compound & space group & system & functional & remark & result \\
\hline
Cu$_{2}$CaO$_{3}$ & Pmmn & Cr$_{Ca}$, 1 in 8 & HSE06 & doubtful: the cells may be in different spin or electronic states, so their differences needn't come from the stated change & mean density of states in a window of roughly ±0.4 eV centred on E$_{F}$ 0.059 states/eV per atom \\
Co$_{5}$FeGe$_{3}$ & P6$_{3}$/mcm & neutral Ge$_{Fe}$, 36-atom cell & r2SCAN & - & mean density of states in a window of roughly ±0.4 eV centred on E$_{F}$ 0.664 states/eV per atom; degree of spin polarisation around E$_{F}$ -52.15 %; total magnetic moment per cell 27.34 μ_B; largest atomic spin magnetic moment 2.775 μ_B \\
LaAg2O4 & I41/a & neutral La vacancy, 28-atom cell & HSEsol & - & mean density of states in a window of roughly ±0.4 eV centred on E$_{F}$ 0.246 states/eV per atom \\
InPd$_{4}$Y$_{5}$ & P4/mmm & - & SG4 & - & mean density of states in a window of roughly ±0.4 eV centred on E$_{F}$ 0.669 states/eV per atom \\
Hf5Ru3 & P4/mmm & Pd substituting for Ru (site 1 of 2), 1 in 12 & MS-PBEl & - & mean density of states in a window of roughly ±0.4 eV centred on E$_{F}$ 0.695 states/eV per atom \\
Pd$_{6}$NbSb & P4/mmm & - & HSEsol & - & mean density of states in a window of roughly ±0.4 eV centred on E$_{F}$ 0.406 states/eV per atom \\
ZrMoZn4 & F-43m & - & PBEsol & - & mean density of states in a window of roughly ±0.4 eV centred on E$_{F}$ 0.636 states/eV per atom \\
MgRh2Zn3Si2 & P3m1 & Bi substituting for Si (site 1 of 2), 1 in 8 & BEEF-vdW & - & mean density of states in a window of roughly ±0.4 eV centred on E$_{F}$ 0.228 states/eV per atom \\
Ir$_{2}$Y & P6$_{3}$/mmc & - & LDA & - & mean density of states in a window of roughly ±0.4 eV centred on E$_{F}$ 0.565 states/eV per atom \\
BiBa$_{2}$ & I4/mmm & As$_{Bi}$, 1 in 10 & rev-vdW-DF2 & - & mean density of states in a window of roughly ±0.4 eV centred on E$_{F}$ 0.643 states/eV per atom \\
BiPd$_{6}$Zr & P4/mmm & Sb$_{Bi}$, 1 in 4 & HSE06 & - & mean density of states in a window of roughly ±0.4 eV centred on E$_{F}$ 0.320 states/eV per atom \\
V$_{2}$Mo$_{2}$S$_{3}$Te$_{5}$ & P3m1 & Nb$_{Mo}$ (site 1 of 2), 1 in 6 & r2SCAN+rVV10 & - & mean density of states in a window of roughly ±0.4 eV centred on E$_{F}$ 0.325 states/eV per atom; degree of spin polarisation around E$_{F}$ 9.91 %; total magnetic moment per cell 6.076 μ_B; largest atomic spin magnetic moment 1.223 μ_B \\
LaScIn & P4/nmm & Sn substituting for In, 1 in 8 & HSE06 & - & mean density of states in a window of roughly ±0.4 eV centred on E$_{F}$ 1.013 states/eV per atom \\
1T-PtSe2 & P-3m1 & Be substituting for Pt, 1 in 9 & OFR2 & - & mean density of states in a window of roughly ±0.4 eV centred on E$_{F}$ 0.258 states/eV per atom \\
HfZr4CN4 & I4mm & As substituting for N (site 2 of 4), 1 in 20 & PBEsol & - & mean density of states in a window of roughly ±0.4 eV centred on E$_{F}$ 0.284 states/eV per atom \\
SnGe6Si & Cm & neutral Ge vacancy (site 1 of 12), 32-atom cell & PBEsol & - & mean density of states in a window of roughly ±0.4 eV centred on E$_{F}$ 0.207 states/eV per atom \\
Rh4Cu5 & I4/mmm & neutral N interstitial, 27-atom cell & rev-vdW-DF2 & - & mean density of states in a window of roughly ±0.4 eV centred on E$_{F}$ 0.978 states/eV per atom \\
SnZnMg & Cmc2$_{1}$ & Ga$_{Zn}$, 1 in 8 & r2SCAN & - & mean density of states in a window of roughly ±0.4 eV centred on E$_{F}$ 0.259 states/eV per atom \\
NiTi$_{3}$Zr$_{3}$Sb$_{2}$ & P31m & neutral V$_{Ti}$, 27-atom cell & HSEsol & - & mean density of states in a window of roughly ±0.4 eV centred on E$_{F}$ 0.608 states/eV per atom \\
Nb$_{4}$B$_{2}$SnGe & P$\bar{6}$m2 & neutral O$_{i}$, 32-atom cell & PBEsol & - & mean density of states in a window of roughly ±0.4 eV centred on E$_{F}$ 0.434 states/eV per atom \\
Al$_{2}$In$_{2}$N$_{3}$P & Pm & As$_{N}$ (site 1 of 3), 1 in 12 & r2SCAN & - & mean density of states in a window of roughly ±0.4 eV centred on E$_{F}$ 0.034 states/eV per atom \\
Nb2GaC MAX phase & P63/mmc & Si substituting for Ga, 1 in 8 & r2SCAN+SOC & - & mean density of states in a window of roughly ±0.4 eV centred on E$_{F}$ 0.393 states/eV per atom \\
VAs$_{4}$ & C2/c & - & v2-sregTM & - & mean density of states in a window of roughly ±0.4 eV centred on E$_{F}$ 0.491 states/eV per atom \\
SnInAu & Cm & Pb$_{In}$ (site 2 of 4), 1 in 12 & TM & - & mean density of states in a window of roughly ±0.4 eV centred on E$_{F}$ 0.376 states/eV per atom \\